Calculated properties

Crystal, Space group, System, Theory, Result
AgAl7, R-3m, "(11-20) surface, 4.3 Å film", LDA, work function 4.4 eV
Ti4RuFe3, P4/mmm, "(110) surface, 6.3 Å film", PBEsol, work function 4.6 eV
In3VMg2S8, R-3m, "neutral magnesium interstitial (Mg_i), simulation box of 28 atoms", WC, electronic DOS in a window of about ±0.4 eV centered on the Fermi energy 0.211 states/eV per atom; electron spin polarization in an energy window around EF 76.56 %; net spin magnetic moment per cell 5.581 μB; max. atomic spin moment ms 2.393 μB
TaTi2ZrGe2, P4mm, "neutral tantalum vacancy (VTa), vs. pure elements, 24 atoms/cell", PET-OMat-S (machine-learned potential), formation energy E_f 2.8 eV
CrSbS3(001), Pnma, film thickness 18.8 Å, LDA, valence band maximum below the vacuum level 4.9 eV
ordered In0.5Al0.5As0.375Sb0.625, Cm, "neutral indium interstitial (In_i), vs. pure elements, 32 atoms/cell", r²SCAN, formation energy E_f 3.0 eV
MgSc3In2, -, "(110) film, about 8 Å thick, with Tl for the outermost In", LDA, work function 4.2 eV
MnTlCs2Cl6, Fm-3m, "neutral thallium antisite on the cesium site (TlCs), simulation box of 40 atoms", r2SCAN+rVV10, electronic DOS in a window of about ±0.4 eV centered on the Fermi energy 0.159 states/eV per atom; electron spin polarization in an energy window around EF 89.54 %; net spin magnetic moment per cell 16 μB; max. atomic spin moment ms 4.048 μB